First-principles data

AgSbSn (space group R-3m, no. 166) by AM05 -> theoretical energy gap 0.00 eV
SnPtSe3 (space group C2/m, no. 12) by r2SCAN+rVV10 -> harmonic mean of the directional hole effective masses 0.888 m₀
NiPtCo5Fe5 (space group Imm2, no. 44), -1% biaxial strain parallel to (001) by EAM (force field) -> average volume per atom 11.3 Å³/atom
CsInSnF6 (space group P312) by SevenNet-l3i5 (machine-learned potential) -> ΔE_f -2.50 eV per atom
Pd4Pt3Co (space group C2/m, no. 12) by HSE -> magnetic moment per atom 0.62 μ_B/atom
Ge2ZrF8 (space group C2/m), +1% uniaxial strain along [010] by r2SCAN+rVV10 -> unit-cell edge length a 9.184 Å, cell parameter along the b axis 7.322 Å, c-axis length 5.046 Å, density ρ 3.930 g/cc, average nearest-neighbour interatomic distance 1.962 Å, shortest Zr–neighbor distance in the first coordination shell 2.018 Å
MoMg3N3 (space group Cmcm, no. 63), +1.6% biaxial strain parallel to (001) by r2SCAN-L -> DOS within ~0.4 eV of E_F 0.117 states/eV per atom, strain energy per atom 4.700 meV atom⁻¹, avg. in-plane stress (+ = tension) 4.352 GPa
MoTa2W6Nb3 (space group Immm, no. 71), external pressure of 4.5 GPa by optB86b-vdW -> DOS within ~0.4 eV of E_F 0.565 states/eV per atom
Al2CS (space group I-42d, no. 122) by r²SCAN -> VRH shear modulus G 75.23 GPa, Young's modulus (Voigt–Reuss–Hill average) 187.1 GPa, C11 187.4 GPa, C12 85.64 GPa, C13 91.49 GPa
SnGe12Si (space group R3m, no. 160), external pressure of 4 GPa by r²SCAN -> relative change in volume ΔV/V_0 -4.991 %
ZrBaN2 (space group P4/nmm, no. 129), -1.5% [001] uniaxial strain by r2SCAN+rVV10 -> average volume per atom 18.0 Å³/atom
Ag4Mg2CaSr (space group Pmm2, no. 25), +2.4% biaxial strain parallel to (010) by r²SCAN -> unit-cell edge length a 4.867 Å, cell parameter along the b axis 6.998 Å, c-axis length 5.911 Å, density ρ 5.013 g/cc, average nearest-neighbour interatomic distance 2.912 Å, shortest Ca–neighbor distance in the first coordination shell 3.202 Å
Ba3SrZn3Cl14 (space group P31m) by GGA-PBEsol -> electron band mass 0.42 m₀
InAl4P2Sb3 (space group Imm2, no. 44), +1.5% uniaxial deformation along [001], cell otherwise fixed by MACE-MPA-0 (machine-learned potential) -> strain energy per atom 1.550 meV atom⁻¹, uniaxial stress (+ tensile, − compressive) 1.227 GPa
CoLaGe3 (space group I4mm, no. 107) by HSE -> DOS within ~0.2 eV of E_F 0.269 states/eV per atom
Ag2SbGaSe4 (space group Aem2, no. 39) by GGA-PBEsol (remark: doubtful) -> electron band mass 0.47 m₀